DFT results

rMGGAC gives a (11-20)-oriented surface of rhombohedral LiMgH3 (lithium magnesium hydride) in R-3 (t_film = 5.0 Å) an IP of 5.18 eV.
SCAN+rVV10 predicts that the (110) orthorhombic As2 Ga3 P1 surface in C2221 (t_film = 15.9 Å) (remark: doubtful: it includes the strain energy of another functional's geometry) has a surface energy of 1.25 J m-2.
SG4 predicts that the (111) surface of Ti6Ga2O in Fm-3m (4.6 Å film) has a work function φ of 4.37 eV.
r2SCAN+rVV10 predicts that monoclinic Bi3 Ga2 Sb1 Te9 in Cm has a cell volume per atom of 33.4 A^3/atom.
LDA+U predicts that the (110) surface of CmO2 in Fm-3m (9.5 Å film) has a maximum site-projected spin moment of 6.080 μB.
HSE06 gives orthorhombic Mg25Sn2Te27 (magnesium tin telluride) in Imm2 (middle pair) (remark: doubtful) a theoretical largest eigenvalue gap in the neighborhood of the Fermi level of 1.876 eV and a theoretical highest occupied to lowest unoccupied eigenvalue gap of 1.876 eV.
r²SCAN gives triclinic Cd2 P3 Pb1 Sb1 Sn1 in P1 a cell volume per atom of 28.4 A^3/atom.
r2SCAN-L gives a two-dimensional crystal of orthorhombic Ga4 S1 Se3 in Pmc21 (2 monolayers) (remark: doubtful) an IP of 5.80 eV.
OFR2 predicts that indium substituting for aluminum (InAl) in tetragonal LaZnAl intermetallic in P4/nmm (sublattice concentration 1/8) has an average DOS within approximately ±0.4 eV of the Fermi level of 0.789 states/eV per atom.
MACE-MPA-0 (machine-learned potential) predicts that Ga substituting for Al in TiCuAl in Imma (1 in 12) has a substitutional energy of -0.04 eV.
HSE12s gives indium substituting for tin (InSn) in monoclinic Cu2 Hg1 Se2 Sn1 Te2 in C2 (25% In doping) an average DOS within approximately ±0.4 eV of the Fermi level of 0.250 states/eV per atom.
rigid-ion Morse (force field) gives monoclinic Ba5CaO6 (barium calcium oxide) in C2/m a G_Hill of 32.42 GPa, an E_Hill of 82.87 GPa, a maximum phonon frequency at Γ (simulation cell) of 442.0 cm⁻¹, an isotropic Poisson ratio (VRH) of 0.278, a polycrystalline P-wave velocity of 4.245 km s⁻¹ and a transverse sound velocity v_t of the polycrystalline aggregate of 2.354 km s⁻¹.
PBEsol+SOC predicts that Ca substituting for Gd in GdNi2 in Fd-3m (25% Ca) has an average DOS within approximately ±0.4 eV of the Fermi level of 0.767 states/eV per atom, a total magnetization of the cell of 20.93 μB, a maximum site-projected spin moment of 6.763 μB and a maximum absolute site-resolved orbital moment m_orb of 0.040 μB.
MVS predicts that the (010) monoclinic As1 Bi1 Rh2 surface in P21/c (t_film = 9.8 Å) has an average DOS within approximately ±0.2 eV of the Fermi level of 0.371 states/eV per atom.
r²SCAN gives a neutral Ti-on-Ga antisite in TiRhPdGa in I-4m2 (32-atom cell) (remark: doubtful: the average over energy may be far from the value at the Fermi level itself, and can even change the other way) an average DOS within approximately ±0.4 eV of the Fermi level of 0.518 states/eV per atom.
r²SCAN predicts that molybdenum substituting for tantalum (MoTa) in cubic TaCo7 intermetallic in Fm-3m (sublattice concentration 1/4) has a cell parameter a of 7.150 Å, a ⟨d_NN⟩ (dopant site, 12-fold coordination) of 2.503 Å and a relative variation of the volume per atom of -0.750 %.